Simulation summary

[DFT (PBEsol)] antiperovskite Sm3SnC: D_calc = 7.93 g/cc, DOS at the Fermi level = 0.39 per eV per atom
[DFT (r2SCAN)] cubic AcAu2In [Fm-3m]: D_calc = 12.13 g/cc, decomposition energy (negative if stable) = 87 meV/atom, cohesive energy (E_coh) = 3.90 eV atom⁻¹, DOS at the Fermi level = 0.51 per eV per atom
[DFT (r2SCAN)] tetragonal Tl2CaF4 [I4/mmm]: D_calc = 6.51 g/cc, decomposition energy (negative if stable) = 20 meV/atom, cohesive energy (E_coh) = 4.27 eV atom⁻¹
[DFT (r2SCAN)] triclinic CsGaSI2 [P-1]: D_calc = 3.76 g/cc, decomposition energy (negative if stable) = 30 meV/atom, cohesive energy (E_coh) = 2.94 eV atom⁻¹
[r2SCAN+rVV10] orthorhombic aluminum niobate [Pbcn]: D_calc = 5.10 g/cc, decomposition energy (negative if stable) = -17 meV/atom, cohesive energy (E_coh) = 6.78 eV atom⁻¹
[DFT (r2SCAN)] Ge3(BO3)N3 [P63/m]: D_calc = 4.27 g/cc, cohesive energy (E_coh) = 5.18 eV atom⁻¹
[r2SCAN+rVV10] KNaAs2H4 [C2]: D_calc = 2.46 g/cc, decomposition energy (negative if stable) = 33 meV/atom, cohesive energy (E_coh) = 2.43 eV atom⁻¹
[DFT (r2SCAN)] hexagonal scandium monosulfide [P63/mmc]: D_calc = 3.55 g/cc, cohesive energy (E_coh) = 5.55 eV atom⁻¹, DOS at the Fermi level = 0.536 per eV per atom; vs experiment: ScS (Fm-3m): density = 3.66 g/cm³ (x-ray)
[DFT (r2SCAN)] orthorhombic Na2Nb4O11 [Cmm2]: D_calc = 4.46 g/cc, decomposition energy (negative if stable) = 30 meV/atom, cohesive energy (E_coh) = 6.26 eV atom⁻¹; vs experiment: Na2Nb4O11 (C2/c): density = 4.82 g/cm³ (X-ray density)
[DFT (PBEsol)] cubic MgIr4Al3 [Im-3m]: D_calc = 13.40 g/cc, DOS at the Fermi level = 0.14 per eV per atom
[DFT (r2SCAN)] monoclinic Si3P2 [C2/m]: D_calc = 2.29 g/cc, decomposition energy (negative if stable) = 46 meV/atom, cohesive energy (E_coh) = 4.25 eV atom⁻¹
[DFT (LDA)] Pd2TeSe6 [R-3]: D_calc = 7.45 g/cc, DOS at the Fermi level = 0.49 per eV per atom
[rev-vdW-DF2] orthorhombic TiSeCl [Pmmn]: D_calc = 4.27 g/cc, decomposition energy (negative if stable) = 37 meV/atom, DOS at the Fermi level = 0.60 per eV per atom
[r2SCAN+rVV10] monoclinic Zn2SeCl2 [C2]: D_calc = 3.87 g/cc, decomposition energy (negative if stable) = 11 meV/atom, cohesive energy (E_coh) = 2.91 eV atom⁻¹
[r2SCAN+rVV10] 4H-PbI2 [P63mc]: D_calc = 6.01 g/cc, decomposition energy (negative if stable) = -732 meV/atom, cohesive energy (E_coh) = 2.74 eV atom⁻¹; vs experiment: PbI2 (P-3m1): density = 6.16 g/cm³ (specific gravity), cohesive energy = 139.7 kcal/mol
[r2SCAN+rVV10] orthorhombic GaSnO(BO3) [Pnma]: D_calc = 5.25 g/cc, decomposition energy (negative if stable) = -8 meV/atom, cohesive energy (E_coh) = 5.60 eV atom⁻¹